Calculated properties

| compound | space group | case | functional | remark | result | experimental value |
|---|---|---|---|---|---|---|
| CdHgS$_{4}$Zn$_{2}$ | P3m1 | biaxial ε$_{∥}$ = +1%, (0001) plane | r2SCAN | - | strain component in the direction normal to (0001) -0.726 % | - |
| GeO$_{4}$Si | Cmmm | +1% [100] uniaxial strain | GW (G0W0 from PBE) | - | computed lowest direct bandgap 4.984 eV | - |
| NTa | P6$_{3}$/mmc | - | LDA | doubtful | average v$_{F}$ 4.560 10⁵ m/s | - |
| OZn | - | - | PBEsol | - | C$_{33}$ 217.0 GPa; C$_{44}$ 35.99 GPa | C33 = 210.9 GPa (zincite, single crystal, 298 K), C44 = 42.5 GPa (hexagonal (6mm), single crystal) |
| CGe$_{4}$PbSi$_{4}$ | R3m | 2 GPa | rev-vdW-DF2 | - | computed E$_{g}$ 0.00 eV | - |
| MnSe$_{3}$Sn | R3 | - | HSE06 | - | maximum atom-resolved spin moment 4.386 Bohr magnetons | - |
| CaAlMn2Bi4 | Pmm2 | constrained to the CaMgMn2Bi4 lattice | r2SCAN | doubtful | mean density of states in a window of roughly ±0.2 eV centred on E$_{F}$ 0.387 states/eV per atom | - |
| Sn2S3Se | - | sheet, +3% uniaxial strain along a shortest lattice vector | PBEsol | - | computed lowest direct bandgap 0.970 eV | - |
| Si$_{3}$Sn | R3m | - | LDA | - | average volume per atom 22.6 Å³/atom | - |
| CuS$_{4}$TlY$_{2}$ | Cmcm | - | PBEsol | without LO-TO splitting | highest optical phonon frequency at Γ 337 cm^-1 | - |
| Se$_{4}$SnTa | P$\bar{3}$m1 | biaxial ε$_{∥}$ = +3%, (0001) plane | PBE+D3(BJ) | - | strain component in the direction normal to (0001) -1.918 % | - |
| HfVTe4 | - | sheet | PBEsol | - | average nearest-neighbor distance 2.745 Å; distance between the outermost atomic planes 3.617 Å; lattice parameter along the a axis 3.721 Å; length of lattice vector b 6.401 Å; mean Te-site bond distance (CN = 3) 2.778 Å | - |